First-principles data

acetylacetone (enol) adsorbed on amorphous SiO2 with 4.1 F per nm², coverage 0.69 per nm², intact
functional: rev-vdW-DF2//r²SCAN+rVV10
remark: not checked against measurements; one small patch, and a learned potential made the glass; the surface is metastable, as it has a lower form
adsorption energy, negative when adsorption is favourable: -0.68 eV

SiMe3(NMe2) adsorbed on amorphous HfO2 with 6.7 F per nm², coverage 0.84 per nm², intact
functional: HSE06-D3//r²SCAN+rVV10
remark: not checked against measurements; one small patch, and a learned potential made the glass; the surface is metastable, as it has a lower form
adsorption energy, negative when adsorption is favourable: -1.67 eV

ZrCp(NMe2)3 adsorbed on hydroxylated α-Al2O3(0001), with 15.3 bridging OH per nm², coverage 0.73 per nm², intact
functional: HSE06-D3//r²SCAN+rVV10
remark: not checked against measurements
adsorption energy, negative when adsorption is favourable: -1.27 eV

SiCl4 on the fully Si–OH terminated Si(111) surface, coverage 0.87 per nm², intact
functional: CCSD(T)-corrected RPA+rSE//r²SCAN+rVV10
remark: not checked against measurements; an idealized termination
adsorption energy, negative when adsorption is favourable: -0.31 eV

Zr(NMe2)4 adsorbed on β-Si3N4(0001) with 6.0 NH2 and 6.0 NH per nm², coverage 0.67 per nm², intact
functional: rev-vdW-DF2//r²SCAN+rVV10
remark: not checked against measurements
adsorption energy, negative when adsorption is favourable: -0.77 eV

Ru(EtCp)(dmpd) adsorbed on Ru(0001) precovered with 7.5 O per nm², 1.59 nm² cell, dmpd: 2,4-dimethylpentadienyl
functional: rev-vdW-DF2
remark: this method missed its lab check on clean surfaces
surface binding energy of the adsorbate, Eb (negative if bound): -1.47 eV
shift in adsorption energy vs. the clean surface (positive if weaker): 0.02 eV

MoF6(ads) on the mixed Mo–Si termination of tetragonal MoSi2(110)
functional: rev-vdW-DF2
remark: this method missed its lab check
surface binding energy of the adsorbate, Eb (negative if bound): -1.93 eV
formation energy referenced to solid Mo and gas-phase HF and H2: -3.37 eV

MoO2 adsorbed on Mo(110) precovered with 10.7 O per nm², 1.12 nm² cell
functional: optB88-vdW//rev-vdW-DF2
remark: the same calculation in rev-vdW-DF2 missed its lab check on clean surfaces; the layer rearranges into a higher form than its reference, and a lower one may exist; the layer has a lower arrangement that the search missed
surface binding energy of the adsorbate, Eb (negative if bound): -4.10 eV